DFT-PBEsol run on titanium trialuminide (space group I4/mmm, tetragonal), randomly distributed substitutional Cl on Al sites, 6.2 point defects per 100 sites of the D0₂₂ lattice, corresponding to 8% of the aluminum sites finished: typical distance from Cl to the nearest Cl = 3.08 Å, typical distance from Cl to the nearest Ti = 2.50 Å, typical distance from Cl to the nearest Al = 2.72 Å, typical distance from Ti to the nearest Ti = 3.74 Å, typical distance from Ti to the nearest Al = 2.69 Å, typical distance from Al to the nearest Al = 2.68 Å